Simulation summary

| formula | case | method | remark | energy of the transition state less that on the clean surface, both relative to the gas [eV] |
|---|---|---|---|---|
| Ru(CO)4(ads) → Ru(CO)3(ads) + CO(ads) on H-covered Ru(0001), initial H coverage 3.9 atoms nm⁻² | cell cross-section 1.02 nm^2 | optB88-vdW//rev-vdW-DF2 | the same calculation in rev-vdW-DF2 missed its lab check on clean surfaces' barriers; the search may have missed a lower arrangement of the layer; an earlier saddle may be higher; the clean surface's value is doubtful | 0.12 |
| formation of Mo(CH3NCH2)(N(CH3)2)3* and H* from Mo(N(CH3)2)4* on the (110) surface of Mo with Si preadsorbed at an areal density of 11.4 nm⁻² | cell cross-section 1.75 nm^2 | r2SCAN+rVV10//rev-vdW-DF2 | the same calculation in rev-vdW-DF2 missed its lab check on clean surfaces' barriers; it binds differently on the clean surface | 2.82 |